{"formula": "Ga2OF4", "sg": "#14", "case": "(10-2) facet", "xc": "DFT (r2SCAN)", "γ_surf [J m⁻²]": 0.56}
{"formula": "GeSiB31As31", "sg": "#160", "case": "(12-32) facet", "xc": "DFT (r2SCAN)", "remark": "may be polar", "γ_surf [J m⁻²]": 1.77}
{"formula": "Mg4Se3S", "sg": "#166", "case": "(01-18) facet", "xc": "r2SCAN+rVV10", "γ_surf [J m⁻²]": 0.53}
{"formula": "HgZn2AsI3", "sg": "#25", "case": "(100) facet", "xc": "r2SCAN+rVV10", "γ_surf [J m⁻²]": 0.28}
{"formula": "GaSn2Br5", "sg": "I4/mcm", "case": "(001) surface, another cut", "xc": "r2SCAN+rVV10", "remark": "may be polar", "γ_surf [J m⁻²]": 0.33}
{"formula": "BaSrTiSnO6", "sg": "#216", "case": "(110) facet", "xc": "DFT (r2SCAN)", "γ_surf [J m⁻²]": 1.33}
{"formula": "Si13As9", "sg": "#10", "case": "(102) facet", "xc": "DFT (r2SCAN)", "remark": "may be polar", "γ_surf [J m⁻²]": 0.37}
{"formula": "Zn2Sn2AsP3", "sg": "#5", "case": "(100) facet", "xc": "DFT (r2SCAN)", "γ_surf [J m⁻²]": 0.81}
{"formula": "Cs7Ag4", "sg": "#12", "case": "(110) facet", "xc": "DFT (PBEsol)", "γ_surf [J m⁻²]": 0.12}
{"formula": "AlNbO3", "sg": "#12", "case": "(20-1) facet", "xc": "DFT (r2SCAN)", "γ_surf [J m⁻²]": 1.45}
{"formula": "Mn2Sb2O7", "sg": "#144", "case": "(11-21) facet", "xc": "r2SCAN+U", "remark": "may be polar", "γ_surf [J m⁻²]": 1.24}
{"formula": "LaSbTe3", "sg": "#62", "case": "(001) facet", "xc": "r2SCAN+rVV10", "γ_surf [J m⁻²]": 0.40}
{"formula": "Na3Au5S4", "sg": "#37", "case": "(011) facet", "xc": "DFT (r2SCAN)", "γ_surf [J m⁻²]": 0.43}
{"formula": "Ta9Co8CuGa2Ge7", "sg": "#119", "case": "(001) facet, without spin polarization", "xc": "DFT (r2SCAN)", "remark": "may be polar", "γ_surf [J m⁻²]": 2.29}
{"formula": "MgCrRhS4", "sg": "#74", "case": "(110) facet", "xc": "DFT (r2SCAN)", "remark": "may be polar", "γ_surf [J m⁻²]": 0.96}
{"formula": "Sc3GaN", "sg": "#221", "case": "(310) facet", "xc": "DFT (r2SCAN)", "γ_surf [J m⁻²]": 1.81}
{"formula": "Dy3PaNi4B16", "sg": "#119", "case": "(111) facet, without spin polarization", "xc": "DFT (r2SCAN)", "γ_surf [J m⁻²]": 1.99}
{"formula": "NaSnP", "sg": "#186", "case": "(0001) facet", "xc": "r2SCAN+rVV10", "remark": "may be polar", "γ_surf [J m⁻²]": 0.77}
{"formula": "RbZn2Sb2", "sg": "#164", "case": "(11-21) facet", "xc": "DFT (r2SCAN)", "γ_surf [J m⁻²]": 0.22}
{"formula": "LuAu2ScS4", "sg": "#26", "case": "(110) facet", "xc": "DFT (r2SCAN)", "γ_surf [J m⁻²]": 0.50}
{"formula": "LiLuMo3O8", "sg": "#186", "case": "(10-12) facet", "xc": "DFT (r2SCAN)", "remark": "may be polar", "γ_surf [J m⁻²]": 1.52}
{"formula": "Cu3Pt6SiB3S14", "sg": "P2221", "case": "(101) surface", "xc": "DFT (PBEsol)", "remark": "may be polar", "γ_surf [J m⁻²]": 0.90}
{"formula": "CsInHf7O16", "sg": "P1", "case": "(101) surface", "xc": "DFT (r2SCAN)", "γ_surf [J m⁻²]": 0.97}
{"formula": "Sc5PS4", "sg": "#87", "case": "(001) facet", "xc": "DFT (r2SCAN)", "γ_surf [J m⁻²]": 0.69}
{"formula": "K2TaNbO6", "sg": "#160", "case": "(12-32) facet", "xc": "DFT (r2SCAN)", "γ_surf [J m⁻²]": 1.14}
{"formula": "Zn3BeAl8O16", "sg": "P-4m2", "case": "(001) surface", "xc": "DFT (r2SCAN)", "remark": "may be polar", "γ_surf [J m⁻²]": 2.26}
{"formula": "BaBeSiSe4", "sg": "Ama2", "case": "(111) surface", "xc": "DFT (r2SCAN)", "γ_surf [J m⁻²]": 0.43}
{"formula": "InSBr", "sg": "Pbca", "case": "(001) surface", "xc": "DFT (r2SCAN)", "γ_surf [J m⁻²]": 0.03}
{"formula": "Zn4Ga5Al3O16", "sg": "R3m", "case": "(0001) surface", "xc": "DFT (r2SCAN)", "remark": "may be polar", "γ_surf [J m⁻²]": 1.87}
{"formula": "Ta5Nb3O12", "sg": "#1", "case": "(01-1) facet", "xc": "DFT (r2SCAN)", "remark": "may be polar", "γ_surf [J m⁻²]": 1.47}
{"formula": "Zn2SiO4-III", "sg": "#62", "case": "(011) facet", "xc": "r2SCAN+rVV10", "γ_surf [J m⁻²]": 1.03}
{"formula": "Sc5Si2S3", "sg": "C2/m", "case": "(10-3) surface", "xc": "DFT (r2SCAN)", "γ_surf [J m⁻²]": 0.77}